monoclinic ZrO$_2$, As-on-Zr substitution ($\mathrm{As_{Zr}}$), in the q = -1 charge state
functional: r2SCAN meta-GGA
remark: such values missed their lab check, which had only other elements
initial-state Zr 3d binding-energy shift from the perfect crystal (one atom 3.1 Å from the defect's centre): -0.04 eV
initial-state Zr 3d binding-energy shift from the perfect crystal (one atom 3.4 Å from the defect's centre): -0.11 eV
initial-state Zr 3d binding-energy shift from the perfect crystal (one atom 3.5 Å from the defect's centre): -0.19 eV
initial-state Zr 3d binding-energy shift from the perfect crystal (one atom 3.6 Å from the defect's centre): -0.26 eV
initial-state Zr 3d binding-energy shift from the perfect crystal (one atom 3.7 Å from the defect's centre): -0.08 eV

gallium zinc oxide (amorphous, 1 Ga per 5 Zn), O atom (bonded to 1 Ga and 3 Zn at 1.83 to 2.18 Å), no defects, quench #1
functional: HSE06 on r2SCAN geometries
remark: such values missed their lab check; a learned potential made the glass
quadrupole coupling C_Q of ¹⁷O: -3.10 MHz